{"formula": "tetragonal LaScGa2", "sg": "No. 123", "xc": "PET-OMat-S (machine-learned potential)", "formation energy [eV/atom]": -0.58}
{"formula": "AuCN", "sg": "P6mm", "xc": "HSE06+D3(BJ)", "remark": "doubtful: it includes the strain energy of another functional's geometry", "formation energy [eV/atom]": 0.47}
{"formula": "ZnPSe", "sg": "Pmn21", "xc": "DFT-LDA", "remark": "doubtful: it includes the strain energy of another functional's geometry", "formation energy [eV/atom]": -0.10}
{"formula": "orthorhombic AgTaPt2", "sg": "No. 25", "xc": "MS2", "remark": "doubtful: it includes the strain energy of another functional's geometry", "formation energy [eV/atom]": -0.31}
{"formula": "rhombohedral LuKO2", "sg": "No. 166", "xc": "HSE06 hybrid DFT", "formation energy [eV/atom]": -2.60}
{"formula": "Ga2S2Se", "sg": "I41md", "xc": "vdW-DF3-opt2", "formation energy [eV/atom]": -0.69}
{"formula": "trigonal Cd2SCl2", "sg": "No. 164", "xc": "HSE06+D3(BJ)", "formation energy [eV/atom]": -1.06}
{"formula": "monoclinic AlInSi2O7", "sg": "No. 5", "xc": "r2SCAN+D4", "formation energy [eV/atom]": -2.89}
{"formula": "rhombohedral YInS2", "sg": "No. 160", "xc": "HSE06 hybrid DFT", "formation energy [eV/atom]": -1.54}
{"formula": "ScRhZn2Cd2", "sg": "Imm2", "xc": "PET-OMAD-S (machine-learned potential)", "formation energy [eV/atom]": -0.25}
{"formula": "monoclinic InGa2NAs2", "sg": "No. 8", "xc": "DFT (PBEsol)", "formation energy [eV/atom]": -0.15}
{"formula": "WNb2Al9", "sg": "Fmmm", "xc": "r2SCAN+SOC", "formation energy [eV/atom]": -0.36}
{"formula": "VMo3Ga2C2", "sg": "P3m1", "xc": "r2SCAN meta-GGA", "formation energy [eV/atom]": -0.27}
{"formula": "monoclinic ordered Mg0.5Cd0.25Zn0.25Se0.25S0.75", "sg": "No. 8", "xc": "vdW-DF-C09", "formation energy [eV/atom]": -1.11}
{"formula": "tetragonal LaRu2GeSi", "sg": "No. 107", "xc": "PET-OMat-S (machine-learned potential)", "formation energy [eV/atom]": -0.78}
{"formula": "triclinic In2LuAlSe5S", "sg": "No. 1", "xc": "r2SCAN+SOC", "formation energy [eV/atom]": -1.07}
{"formula": "orthorhombic Pt2B", "sg": "No. 58", "xc": "HSE06 hybrid DFT", "remark": "doubtful: it includes the strain energy of another functional's geometry", "formation energy [eV/atom]": -0.37}
{"formula": "CaSn2S3", "sg": "P-3m1", "xc": "RPA@r2SCAN", "formation energy [eV/atom]": -1.12}
{"formula": "In2Ge2Te7", "sg": "Fd-3m", "xc": "DFT-LDA", "remark": "doubtful: it includes the strain energy of another functional's geometry", "formation energy [eV/atom]": 0.18}
{"formula": "tetragonal Ta8Co3C", "sg": "No. 89", "xc": "DFT (PBEsol)", "formation energy [eV/atom]": -0.20}
{"formula": "tetragonal Ta2Pt2In", "sg": "No. 139", "xc": "BEEF-vdW", "formation energy [eV/atom]": -0.41}
{"formula": "rhombohedral ordered Ga0.6Al0.4P0.2As0.8", "sg": "No. 160", "xc": "DFT (PBEsol)", "formation energy [eV/atom]": -0.38}
{"formula": "orthorhombic La2RhPd", "sg": "No. 38", "xc": "HSE06 hybrid DFT", "formation energy [eV/atom]": -0.93}
{"formula": "rhombohedral CsAcSeTe", "sg": "No. 160", "xc": "r2SCAN+D3(BJ)-ATM+SOC", "formation energy [eV/atom]": -1.94}
{"formula": "rhombohedral Zr3Ti3AgIn", "sg": "No. 146", "xc": "DFT-LDA", "formation energy [eV/atom]": -0.15}
{"formula": "trigonal CsPbInCl6", "sg": "No. 149", "xc": "r2SCAN+rVV10", "formation energy [eV/atom]": -1.65}
{"formula": "rhombohedral ordered In0.5Ga0.5AlO3", "sg": "No. 148", "xc": "DFT (PBEsol)", "formation energy [eV/atom]": -2.31}
{"formula": "rhombohedral CdLa2SiO6", "sg": "No. 148", "xc": "r2SCAN meta-GGA", "formation energy [eV/atom]": -3.00}
{"formula": "tetragonal AuMg4", "sg": "No. 139", "xc": "HSE06 hybrid DFT", "formation energy [eV/atom]": -0.23}
{"formula": "monoclinic LaSeO3F", "sg": "No. 11", "xc": "DFT-LDA", "formation energy [eV/atom]": -2.48}
{"formula": "rhombohedral ordered Hf0.5Zr0.5RhP", "sg": "No. 160", "xc": "LAK", "formation energy [eV/atom]": -1.06}
{"formula": "TaW2Nb2", "sg": "I4/mmm", "xc": "r2SCAN+SOC", "formation energy [eV/atom]": -0.05}